First-principles data

DFT (r2SCAN) run on HfO2 (space group Pca21), Mg on Hf's site next to N on O's site, charge +3, at a 3-fold site of O, C1 symmetry, local vibrational mode: the 2nd highest of 3, an asymmetric O-N-O stretch (remark: its lab check passed, but had no case like this) finished: vibrational frequency in the harmonic approximation = 1243 cm-1, harmonic vibrational frequency with the defect's ¹⁴N replaced by ¹⁵N = 1217 cm-1
r²SCAN on HSE06 geometries run on tetragonal rutile SnO2, Sn-site Bi (Bi_{Sn}), charge 0, spin 1/2, about D2h symmetry, nucleus: O with 2 Sn at 2.05 Å and 1 Bi at 2.18 Å, 2.18 Å from the atom with the most spin, mean of 4 alike (remark: in a test radical the isotropic part was over 25% off the all-electron value) finished: isotropic ¹⁷O HFCC = -74.2 MHz, electron–nuclear dipolar coupling constant T for ¹⁷O (A∥ = A_iso + 2T) = -17.5 MHz
hybrid DFT (HSE06) run on tetragonal perovskite PbTiO3, Pb-site Cr (Cr_{Pb}) (remark: this charge state isn't settled) finished: d_min(Cr–O), q = -2 = 1.96 Å, off-center displacement of Cr (charge state -2) = 1.19 Å
DD-RSH-CAM run on InAl3As4 (space group P-43m), In-site Sr (Sr_{In}), chemically ordered alloy (remark: this method missed its lab check) finished: highest thermodynamically stable charge state = 1 e, lowest value of q among the stable charge states = -1 e
DFT (r2SCAN) run on amorphous In-Ga-Zn oxide (In:Ga:Zn = 10:1:1), O atom (bonded to 3 In; 3.42 Å from the defect) at an O vacancy holding one H (charge +1; as H on metal; the missing O was bonded to 3 In and 1 Ga; nearest metals Ga at 1.9 Å, In at 2.3 Å, In at 2.5 Å, In at 2.8 Å and In at 3.5 Å) (remark: not checked against measurements; a learned potential made the glass; without the cell's charged background, about 0.2 eV higher per unit of positive charge; with the core hole its sign may differ) finished: O 1s binding energy shift without final-state effects, relative to the O average in the defect-free film = -0.84 eV, initial-state contribution to the O 1s binding energy shift, referenced to the same atom with no defect present = 0.14 eV
r²SCAN on r²SCAN+rVV10 geometries run on α-cristobalite SiO2(101) with 4.9 single silanols per nm², surface O atom (bonded to Si, and to V of the adsorbate; 0.3 Å below the adsorbate-free surface's top heavy atom) beside the adsorbed product of the step O-VO(OiPr)2* + H2O → O-V(OH)2(OiPr)2* (earlier: VO(OiPr)3 binds at O-H and loses OiPr as iPrOH), coverage 0.61 per nm² (remark: the product may have lower forms) finished: ground-state Bader charge of O = -1.35 e, Bader charge on core-ionised O, counting the hole's positive charge = -0.83 e
PW6B95-D3(BJ)//ωB97X-D3(BJ) run on gas-phase silylation MnCp2 + SiH4 → Mn(SiH3)Cp + CpH (remark: not checked against measurements; a ground state's spin is unsure) finished: ΔrH(298 K) = 103.2 kJ mol⁻¹
r²SCAN+rVV10 run on MFM capacitor at V = 0 (film: Pca21 Hf0.5Zr0.5O2 (001), both electrodes: TiN (111) with Ti termination), 8 cation planes thick, ordered alloy, rock-salt TiN strained to fit the film, abrupt single-domain model, polarization counted from cubic fluorite, with Sc in place of all the outermost cations and 1/2 O removed for each outermost cation at its top interface (remark: not checked against measurements; electrons in the film probably pin an interface's barrier; such voltages were far off in lab checks, mostly with the wrong sign) finished: internal bias voltage at zero displacement field (top minus bottom electron barrier height) = 0.72 V